- amorphous indium-zinc oxide (2:1 In:Zn), O atom (bonded to 3 In and 1 Zn at 1.98 to 2.27 Å), defect-free, melt-quenched sample 6: DFT-r2SCAN (remark: such values missed their lab check; a learned potential made the glass) quadrupole coupling C_Q of ¹⁷O -3.03 MHz, field-gradient asymmetry η 0.06
- amorphous Ga2O3, O atom (bonded to 3 Ga; 3.24 Å from the defect) at an O vacancy (charge +2; the missing O was bonded to 3 Ga; nearest metals Ga at 2.4 Å, Ga at 2.5 Å, Ga at 2.7 Å, Ga at 3.1 Å and Ga at 3.7 Å): LAK on r2SCAN geometries (remark: such values missed their lab check; a learned potential made the glass; includes a lasting rearrangement of the glass) quadrupole coupling C_Q of ¹⁷O 5.71 MHz
- amorphous phase of In-Ga-Zn-O with 2:1:1 cation stoichiometry, O atom (bonded to 2 In and 1 Ga; 3.60 Å from the defect) at an O vacancy with one H 2.1 Å away (charge -1; as H on metal; the missing O was bonded to 2 In and 1 Ga; the metals nearest to the vacant site are Ga at 1.5 Å, In at 1.7 Å, In at 2.3 Å, Ga at 3.8 Å and In at 3.9 Å): LAK on r2SCAN geometries (remark: such values missed their lab check; a learned potential made the glass; metals trap two of the electrons, and in HSE06 such forms are almost never as stable as charge +1) quadrupole coupling C_Q of ¹⁷O 3.47 MHz
- amorphous In-Zn oxide (In:Zn = 5:1), O atom (bonded to 4 In at 2.14 to 2.28 Å), defect-free, quenched sample 4: HSE06 on r2SCAN geometries (remark: such values missed their lab check; a learned potential made the glass; the sign means little, as η is near 1) quadrupole coupling C_Q of ¹⁷O -1.73 MHz
- amorphous phase of In-Ga-Zn-O with 1:4:1 cation stoichiometry, O atom (bonded to 3 Ga and 1 Zn at 1.84 to 2.19 Å), defect-free, melt-quenched sample 4: DFT-r2SCAN (remark: such values missed their lab check; a learned potential made the glass) quadrupole coupling C_Q of ¹⁷O 3.46 MHz, field-gradient asymmetry η 0.73
- amorphous indium-gallium oxide (1:2 In:Ga), O atom (bonded to 1 In and 2 Ga at 1.91 to 2.11 Å), defect-free, melt-quenched sample 7: HSE06 on r2SCAN geometries (remark: such values missed their lab check; a learned potential made the glass) quadrupole coupling C_Q of ¹⁷O 4.65 MHz
- amorphous gallium-zinc oxide (5:1 Ga:Zn), O atom (bonded to 2 Ga and 1 Zn; 3.63 Å from the defect) at interstitial H (charge -1; as a hydroxyl; nearest metals Ga at 2.5 Å, Ga at 2.8 Å, Ga at 2.8 Å, Ga at 2.8 Å and Zn at 3.2 Å): DFT-r2SCAN (remark: such values missed their lab check; a learned potential made the glass; metals trap two of the electrons) quadrupole coupling C_Q of ¹⁷O 5.77 MHz, field-gradient asymmetry η 0.12
- amorphous indium-zinc oxide (1:5 In:Zn), O atom (bonded to 1 In and 3 Zn at 1.84 to 2.16 Å), defect-free, melt-quenched sample 3: HSE06 on r2SCAN geometries (remark: such values missed their lab check; a learned potential made the glass) quadrupole coupling C_Q of ¹⁷O 1.37 MHz
- amorphous indium-zinc oxide (1:1 In:Zn), O atom (bonded to 1 In and 3 Zn; 2.77 Å from the defect) at interstitial H (charge -1; as H on metal; nearest metals Zn at 1.7 Å, Zn at 1.8 Å, Zn at 2.8 Å, Zn at 3.1 Å and In at 3.5 Å): DFT-r2SCAN (remark: such values missed their lab check; a learned potential made the glass; usually not the lowest form at this charge) quadrupole coupling C_Q of ¹⁷O -1.87 MHz, field-gradient asymmetry η 0.35
- amorphous indium-zinc oxide (1:3 In:Zn), O atom (bonded to 5 Zn; 3.42 Å from the defect) at an O vacancy holding one H (charge +1; as H on metal; the missing O was bonded to 1 In and 3 Zn; nearest metals Zn at 1.8 Å, Zn at 2.0 Å, In at 2.4 Å, Zn at 2.5 Å and Zn at 3.0 Å): HSE06 on r2SCAN geometries (remark: such values missed their lab check; a learned potential made the glass; the sign means little, as η is near 1) quadrupole coupling C_Q of ¹⁷O -1.39 MHz
- amorphous phase of In-Ga-Zn-O with 10:1:1 cation stoichiometry, O atom (neighbours Zn at 1.96 Å (which has 5 O), In at 2.11 Å (6 O), In at 2.13 Å (3 O); 3.06 Å from the defect) at an O vacancy with one H 3.6 Å away (charge -1; as H on metal; the missing O was bonded to 3 In and 1 Zn; the metals nearest to the vacant site are In at 1.7 Å, In at 2.0 Å, In at 2.3 Å, In at 3.5 Å and In at 3.9 Å): HSE06 on r2SCAN geometries (remark: such values missed their lab check; a learned potential made the glass; it may ionize in a larger cell; metals trap two of the electrons, and in HSE06 such forms are almost never as stable as charge +1) quadrupole coupling C_Q of ¹⁷O 4.76 MHz, field-gradient asymmetry η 0.79
- amorphous In-Ga-Zn oxide (In:Ga:Zn = 3:1:1), O atom (bonded to 4 In; 3.26 Å from the defect) at an O vacancy holding two H (charge 0; as two H on metals; the missing O was bonded to 4 In; nearest metals In at 2.1 Å, In at 2.2 Å, In at 2.4 Å, In at 2.6 Å and In at 3.8 Å): LAK on r2SCAN geometries (remark: such values missed their lab check; a learned potential made the glass; the structure isn't a minimum in HSE06) quadrupole coupling C_Q of ¹⁷O -1.88 MHz